Calculated properties

| Compound | Space group | Theory | Result |
|---|---|---|---|
| HfCrMn | Pm | r²SCAN | absolute local spin moment on Cr including SOC 2.44 μ_B; absolute local spin moment on Mn including SOC 2.96 μ_B; total spin magnetic moment with spin-orbit coupling 0.08 μB per formula unit |
| TaV₅Mn₆ | Cmmm | r²SCAN | absolute local spin moment on Ta including SOC 0.69 μ_B; absolute local spin moment on V including SOC 1.94 μ_B; total spin magnetic moment with spin-orbit coupling 2.29 μB per formula unit |
| MnAlPa₂O₈ | C2/m | r²SCAN | absolute local spin moment on Mn including SOC 3.20 μ_B |
| Sc3IrO7 | C2221 | r²SCAN | absolute local spin moment on Ir including SOC 0.74 μ_B |
| AcRhSbO | P4/nmm | r²SCAN | absolute local spin moment on Rh including SOC 0.28 μ_B; total spin magnetic moment with spin-orbit coupling 0.33 μB per formula unit |
| NbFePt4 | C2/m | r²SCAN | absolute local spin moment on Nb including SOC 0.20 μ_B; absolute local spin moment on Fe including SOC 3.23 μ_B; total spin magnetic moment with spin-orbit coupling 3.20 μB per formula unit |
| RbUSe2 | P63/mmc | r²SCAN+rVV10 | absolute local spin moment on U including SOC 2.52 μ_B; total spin magnetic moment with spin-orbit coupling 2.89 μB per formula unit |
| V₆CrSn | Pm-3 | r²SCAN | absolute local spin moment on V including SOC 0.32 μ_B; absolute local spin moment on Cr including SOC 2.21 μ_B; total spin magnetic moment with spin-orbit coupling 0.09 μB per formula unit |